Simulation summary

| formula | case | method | remark | top-interface electron barrier change from the unmodified interface [eV] |
|---|---|---|---|---|
| a shorted capacitor of polar (Pca21) Hf0.5Zr0.5O2 (001) between Ti-ended TiN(111) electrodes | 8 cation planes thick, ordered alloy, rock-salt TiN strained to fit the film, abrupt single-domain model, polarization counted from cubic fluorite, with Mo in place of the metal of the electrode's first plane at its top interface, polarized toward the top interface | RPBE on r2SCAN+rVV10 geometries | not checked against measurements; the reference film became distorted at an interface | 1.45 |
| a shorted capacitor of polar (Pca21) Hf0.5Zr0.5O2 (001) between Mo(110) electrodes | 8 cation planes thick, ordered alloy, bcc Mo strained to fit the film, abrupt single-domain model, polarization counted from cubic fluorite, with Al in place of the metal of the electrode's first plane at its top interface, polarized toward the top interface | RPBE on r2SCAN+rVV10 geometries | not checked against measurements | -0.87 |
| a shorted capacitor of wurtzite Al0.67Sc0.33N (0001) between Mo(110) electrodes | 8 cation planes thick, ordered alloy with zigzag chains of the rarer cation, bcc Mo strained to fit the film, abrupt single-domain model, with Ru in place of the metal of the electrode's first plane at its top interface, polarized away from the top interface | LDA on r2SCAN+rVV10 geometries | not checked against measurements; an electrode reconstructed | 0.47 |
| a shorted capacitor of wurtzite Al0.67Sc0.33N (0001) between Ti-ended TiN(111) electrodes | 8 cation planes thick, ordered alloy with zigzag chains of the rarer cation, rock-salt TiN strained to fit the film, abrupt single-domain model, with Ta in place of the metal of the electrode's first plane at its top interface, polarized away from the top interface | TASK on r2SCAN+rVV10 geometries | not checked against measurements; the electrode is strained by up to 5.6%; an electrode reconstructed | 0.01 |